Crystal & System & Method & Remark & Result \\
\hline
freestanding (101)-oriented HfO$_{2}$ thin film 8 cation layers thick, cut from the ferroelectric orthorhombic Pca2_1 phase & polar along c, each face carrying 1 HF per 36 Å² surface cell & LDA on r²SCAN+rVV10 geometries & not checked against measurements; sensitive to the arrangement of H & vacuum level difference between the polar faces (positive minus negative) -2.35 eV \\
freestanding (011)-oriented ZrO$_{2}$ thin film 8 cation layers thick, cut from the ferroelectric orthorhombic Pca2_1 phase & polar along c, each face carrying 1 HCl per 38 Å² surface cell & r²SCAN+rVV10 & not checked against measurements; it may have no barrier to the lower form; sensitive to the arrangement of H; only metastable & vacuum level difference between the polar faces (positive minus negative) -1.82 eV \\
freestanding (100)-oriented Hf$_{0.5}$Zr$_{0.5}$O$_{2}$ thin film 6 cation layers thick, cut from the ferroelectric orthorhombic Pca2_1 phase & c-axis polarization, alternating hafnium and zirconium planes, HF uptake of 1 per 26 Å² per side & HSE06 on r²SCAN+rVV10 geometries & not checked against measurements; sensitive to the arrangement of H & vacuum level difference between the polar faces (positive minus negative) -0.22 eV; IP − IP_bare (each from the bulk valence band edge and averaged over both faces) 0.16 eV \\
substrate-free film of 2 cation layers cut parallel to (0001) from a wurtzite-type ZnO crystal (P63mc) & 2×2 supercell, 2 F⁻ adsorbed on the positive surface and as many H⁺ on the negative surface per 36 Å² cell & HSE06 on r²SCAN+rVV10 geometries & not checked against measurements; sensitive to the arrangement of H & vacuum level difference between the polar faces (positive minus negative) 1.61 eV \\
substrate-free film of 6 cation layers cut parallel to (0001) from a wurtzite-type AlN crystal (P63mc) & 2×2 supercell, 2 F⁻ adsorbed on the positive surface and as many H⁺ on the negative surface per 33 Å² cell & r²SCAN+rVV10 & not checked against measurements; sensitive to the arrangement of H & vacuum level difference between the polar faces (positive minus negative) 0.48 eV \\